Simulation summary

Task: estimate the r2SCAN+D3(BJ) result for monoclinic Ga₅InSe₅Te in No. 8.
Answer: CBM effective mass 0.14 m_e

Task: estimate the LDA result for triclinic CsSSnTe₂ in No. 2 (remark: doubtful: it relaxed to a cell whose proportions differ from the given one's by over 8%).
Answer: calculated largest gap near E_F 0.489 eV and calculated HOMO-LUMO gap 0.489 eV

Q: What does r²SCAN give for a hexagonal AuCl₂K(112̄0) slab in No. 194 (film thickness 12.4 Å)?
A: The surface energy per unit area is 0.12 J/m².

Task: estimate the HSE06 result for the neutral Moᵢ defect in orthorhombic I₃Mo in No. 59 (32-atom supercell).
Answer: calculated largest gap near E_F 1.747 eV, calculated HOMO-LUMO gap 1.747 eV, total spin magnetic moment of the cell 0.000 μ_B and highest spin magnetic moment among all atomic sites 2.394 μ_B

Q: What does PBEsol give for orthorhombic GeO₄Sn in No. 47?
A: The E_f is -1.66 eV atom⁻¹.

Q: What does MACE-MPA-0 (machine-learned potential) give for the Ru_{Rh} defect (5-fold site) in hexagonal HfRh₆Si₄ in No. 187 (1/18 substitution)?
A: The energy of substitution is 0.60 eV.

Q: What does r²SCAN give for orthorhombic As₂CaCu₂F₂Pb in No. 74?
A: The crystal density is 6.673 g cm⁻³, the mean nearest-neighbour distance is 2.400 Å, the length of lattice vector a is 5.518 Å, the b-axis lattice constant is 5.587 Å, the c-axis length is 18.15 Å and the average distance from Ca to its 4 nearest neighbors is 2.270 Å.

Task: estimate the HSE06+D3 result for monoclinic BaSSe in No. 11.
Answer: calculated E_gap 1.95 eV

Task: estimate the HSE06 result for the (10-10) surface of ZrCoC in P-62m (10.3 Å film) (remark: doubtful: the cells may be in different spin or electronic states, so their differences needn't come from the stated change).
Answer: magnetic moment per atom 0.33 μB/atom

Task: estimate the PBEsol result for the neutral Oᵢ defect in rhombohedral BiGd₆O₁₂ in No. 148 (38-atom supercell).
Answer: density of states N(E) averaged over approximately E_F ± 0.4 eV 0.254 states/eV per atom, spin polarization near the Fermi level 94.22 %, total spin magnetic moment of the cell 82 μ_B and highest spin magnetic moment among all atomic sites 6.822 μ_B

Q: What does LAK give for the neutral v_{V} defect in orthorhombic B₂CrV in No. 38 (28-atom supercell)?
A: The density of states N(E) averaged over approximately E_F ± 0.4 eV is 0.382 states/eV per atom.

Task: estimate the HSE03 result for tetragonal Al₄Ba₂Ga₃Ge in No. 115.
Answer: density of states N(E) averaged over approximately E_F ± 0.4 eV 0.230 states/eV per atom

Q: What does r2SCAN+D3(BJ) give for the neutral Te_{Zn} defect (site 4 of 6) in trigonal S₃Se₂TeZn₆ in No. 156 (36-atom cell, chemical potentials of the pure elements)?
A: The formation energy is 3.94 eV.

Task: estimate the BEEF-vdW result for the (11-20) surface of CoNi in P-6m2 (3.7 Å film).
Answer: surface energy per unit area 2.41 J/m²

Q: What does LDA give for a trigonal Cl₆CrRbV(112̄0) slab in No. 149 (film thickness 6.2 Å)?
A: The E_vac − E_VBM is 5.20 eV.

Q: What does PBEsol give for Ir substituting for Pt in EuPt2 in Fd-3m (1 in 16) (remark: doubtful)?
A: The density of states N(E) averaged over approximately E_F ± 0.4 eV is 2.635 states/eV per atom.